Simulation summary

Within WC, Li₂YRhO₄ (P2/m) (remark: doubtful) is found to have a conduction-band effective mass of 1.39 m_0.
InAlSSe (Pm) was studied in rev-vdW-DF2, where its conduction-band effective mass equals 0.17 m_0.
ordered Ba₀.₅Sr₀.₅SnN₂ (I4̄) was studied in PBEsol+D3(BJ)-ATM, where its conduction-band effective mass equals 0.25 m_0.
Within LAK, RbHgBiBr₆ (P312) is found to have a conduction-band effective mass of 0.77 m_0.